Computed values

When TiAu (P-3m1) (4/4 superlattice) is calculated with LDA, the theoretical E_gap is 0.0 eV.